Simulation summary

RuCo$_{2}$Al$_{3}$(110) surface [P4/mmm], 4.1 Å film
functional: HSE12
remark: doubtful
magnetic moment: 0.57 μB per atom

Co2Ni3Cu [P4/mmm]
functional: r2SCAN
magnetic moment: 0.92 μB per atom